Within harmonic transition-state theory on RPBE//rev-vdW-DF2, the reaction BH* → B* + H* on Ru(10-11) is found to have a log10 k_f(200 °C) in s⁻¹ of 11.3, a log10 k_f(300 °C) in s⁻¹ of 11.6, a log10 k_f(400 °C) in s⁻¹ of 11.7 and a log10(k_rev/s⁻¹) at 300 °C, per site at unit coverages of 8.5.